{"compound": "monoclinic silver sodium hydride (Ag2Na3H5)", "space_group": "C2/m", "method": "DD-RSH-CAM", "calculated direct band gap [eV]": 3.763}
{"compound": "palmierite-type Ba3Nb2O8", "space_group": "R-3m", "system": "-2.4% biaxial strain in the (0001) plane", "method": "TASK", "calculated direct band gap [eV]": 6.102}
{"compound": "monoclinic silver cadmium iodide (AgCdI3)", "space_group": "C2/m", "method": "N12-SX", "calculated direct band gap [eV]": 2.525}
{"compound": "tetragonal K4H3F", "space_group": "I4/mmm", "system": "at a pressure of 1.5 GPa", "method": "hybrid DFT (HSE06)", "calculated direct band gap [eV]": 4.813}
{"compound": "orthorhombic sodium palladium oxide (Na2Pd3O4)", "space_group": "Immm", "system": "+1% uniaxial strain parallel to [001]", "method": "hybrid DFT (HSE06)", "calculated direct band gap [eV]": 1.960, "elastic strain energy [meV/atom]": 0.390, "tension-positive uniaxial stress [GPa]": 1.008}
{"compound": "monoclinic copper indium gallium oxide (Cu2InGaO4)", "space_group": "C2/m", "method": "hybrid DFT (HSE06)", "calculated direct band gap [eV]": 2.172}
{"compound": "monoclinic cesium rubidium indium iodide (CsRbIn2I6)", "space_group": "Cm", "method": "DFT (r2SCAN)", "calculated direct band gap [eV]": 2.656}
{"compound": "Cs4RbCuO2Se", "space_group": "P4/mmm", "method": "hybrid DFT (HSE06)", "calculated direct band gap [eV]": 2.041}